Calculated properties

Within CAM-B3LYP, Bi₂S₂Se (space group R3̄m, no. 166) (uniaxial ε_[11̄00] = +1.6%, ε⊥ = 0) is found to have a computed band gap of 4.07 eV.